Calculated properties

r2SCAN on HSE06 geometries run on beta-gallium oxide (C2/m, #12), Ti_Ga, charge 0, spin 1/2, on the Ga site with 6 O at a mean 2.00 Å, about Cs symmetry, nucleus: Ti with 6 O at 1.96 to 2.14 Å, part of the defect and with the most spin (remark: transition-metal guests' couplings missed their lab check; the orbital term is left out, and may be large; in a test radical the isotropic part was over 25% off the all-electron value) finished: A_dip(⁴⁷Ti) (A∥ = A_iso + 2A_dip) = 15.7 MHz
DD-PBE0 on HSE06 geometries run on ferroelectric orthorhombic hafnium oxide, C_O–Ti_Hf, charge -1, spin 1/2, on the O site with 3 Hf at a mean 2.10 Å, about C1 symmetry, nucleus: Ti with 1 C at 1.89 Å and 6 O at 2.07 to 2.38 Å, part of the defect, 1.89 Å from the atom with the most spin (remark: transition-metal guests' couplings missed their lab check; this charge is never the stable one; the electron may be partly the host's own; the orbital term is left out, and may be large) finished: A_dip(⁴⁷Ti) (A∥ = A_iso + 2A_dip) = 2.42 MHz
DD-PBE0 on HSE06 geometries run on monoclinic zirconia, Si_Zr–Ti_Zr, charge -1, spin 1/2, about C1 symmetry, nucleus: Ti with 7 O at 2.01 to 2.37 Å and 1 Si at 2.84 Å, part of the defect and with the most spin (remark: transition-metal guests' couplings missed their lab check; the orbital term is left out, and may be large) finished: A_dip(⁴⁷Ti) (A∥ = A_iso + 2A_dip) = 16.5 MHz